When PbZn2O3 in Immm, orthorhombic is calculated with TASK, the hole eff. mass (directional harmonic avg.) is 0.963 m_0.